clean Co(0001) surface, surface Co atom (bonded to H and 9 Co, and to S of the adsorbate; 0.2 Å above the adsorbate-free surface's top heavy atom) beside reacted MeSH (split into CH3S (on Co) and H (on Co)), adsorbed at an areal density of 1.19/nm²; PBEsol ΔSCF on r2SCAN+rVV10 geometries (remark: its lab check passed, but had no case like this; its calibration, in a metal, may not carry over; other products may be lower; about the mean of a spin-split line); BE(Co 2p3/2) relative to the Fermi edge with single-line experimental calibration 778.20 eV
Si-terminated bare CoSi₂(111) surface (outermost trilayer Si-Co-Si), surface Co atom (bonded to 7 Si, and to C of the adsorbate; 0.4 Å below the adsorbate-free surface's top heavy atom) beside reacted acetic acid (split into C2H3O (on Co and Si) and OH (on Si)), adsorbed at an areal density of 0.91/nm²; r2SCAN ΔSCF on r2SCAN+rVV10 geometries (remark: its lab check passed, but had no case like this; its calibration, in a metal, may not carry over; other products may be lower); BE(Co 2p3/2) relative to the Fermi edge with single-line experimental calibration 778.94 eV